1. amorphous HfO₂ carrying chemisorbed O-Ru(C₆H₆)(chd·H)* (from Ru(C₆H₆)(chd) + O-H*, H added to chd), 6.7 OH per nm², reaction Ru(C6H6)(chd·H)* + H2 → RuH(C6H6)* + chd·H2, in-plane cell area 1.19 nm²: r²SCAN+rVV10 (remark: not checked against measurements; one patch of a glass that a learned potential made; other bonds change too) reaction energy (from the separated reactants to the adsorbed products) 0.22 eV, reaction energy (from the separated reactants to the separated products) 0.72 eV, desorption energy of the gaseous product 0.50 eV
2. dried a-SiO₂ with strained, exposed Si sites and 1.4 free OH/nm², reaction O-H* + Ru(tmm)(CO)3 → O-Ru(CO)3(tmm·H)* (Ru(tmm)(CO)3 = tricarbonyl(trimethylenemethane)ruthenium) at a full inhibitor layer of butanethiol (bound by BuSH → C4H9S* + H*; 0.7 per nm²), in-plane cell area 1.45 nm²: ωB97M-V//r²SCAN+rVV10 (remark: not checked against measurements; one patch of a glass that a learned potential made; the slab has a lower form) reaction energy (from the separated reactants to the adsorbed products) -0.97 eV
3. amorphous Si3N4 with 4.3 NH2 and 4.3 NH per nm², carrying the product of RuCpEt(CO)2 → RuC9H10O2* (with new covalent bonds), reaction Ru(C5H5)Et(CO)2* + H2 → RuH(C5H5)(CO)2* + C2H6, in-plane cell area 1.16 nm²: r²SCAN+rVV10 (remark: not checked against measurements; its edge-sharing tetrahedra may be unusually reactive; one patch of a glass that a learned potential made; the reference surface relaxed to a lower form; the slab has a lower form) reaction energy (from the separated reactants to the adsorbed products) 1.37 eV, reaction energy (from the separated reactants to the separated products) 1.95 eV, reaction energy (from the separated reactants to the separated products, with the surface annealed) -0.78 eV, desorption energy of the gaseous product 0.58 eV
4. clean W(110) surface, reaction [C8H18O3P]* + MoCl5 → Cl* + [C8H18O3P]MoCl4* at a full inhibitor layer of octylphosphonic acid (bound by OctPO3H2 → PC8H18O3* + ½ H2; 5.4 per nm²), less one molecule per cell,, in-plane cell area 1.48 nm²: r²SCAN+rVV10 (remark: not checked against measurements; the reference layer relaxed to a lower form) reaction energy (from the separated reactants to the adsorbed products) -2.52 eV
5. clean Ru(0001) surface, reaction Ru(tmm)(CO)3 → C7H5O3Ru* + H* (by C-H scission; Ru(tmm)(CO)3 = tricarbonyl(trimethylenemethane)ruthenium) at a full inhibitor layer of 1-octanethiol (bound by OctSH → C8H17S* + ½ H2; 5.7 per nm²), less one molecule per cell,, in-plane cell area 1.57 nm²: r²SCAN+rVV10 (remark: not checked against measurements; the inhibitors move aside, over an unknown barrier; the reference layer relaxed to a lower form) reaction energy (from the separated reactants to the adsorbed products) 0.27 eV
6. clean Mo(110) surface, reaction MoO2Cl2 → MoOCl2* + O* at a full inhibitor layer of hexanethiol (bound by HexSH → C6H13S* + ½ H2; 5.9 per nm²), less one molecule per cell,, in-plane cell area 1.54 nm²: r²SCAN+rVV10 (remark: not checked against measurements; the inhibitors move aside, over an unknown barrier; the reference layer relaxed to a lower form) reaction energy (from the separated reactants to the adsorbed products) -3.99 eV
7. bare TiN(100), reaction RuCpEt(CO)2 → Ru(C5H5)Et(CO)* + CO* (RuCpEt(CO)2 = dicarbonyl(cyclopentadienyl)(ethyl)ruthenium) at a full inhibitor layer of bis(dimethylamino)dimethylsilane (bound by SiMe2(NMe2)2 → SiC4H12N* + C2H6N*; 1.1 per nm²), 1.78 nm² cell: r²SCAN+rVV10 (remark: not checked against measurements; its electronic state is in doubt) reaction energy (from the separated reactants to the adsorbed products) 0.21 eV
8. amorphous MoO3 with 4.1 OH per nm² (a model of molybdenum's native oxide), reaction MoCl5 → MoCl4* + Cl* at a full inhibitor layer of pyridine (bound by pyridine → C5H4N* + H*; 2.0 per nm²), less one molecule per cell,, 1.46 nm² cell: r²SCAN+rVV10 (remark: not checked against measurements; in the adsorbed product the ligand only bridges to the surface; one patch of a glass that a learned potential made) reaction energy (from the separated reactants to the adsorbed products) -1.65 eV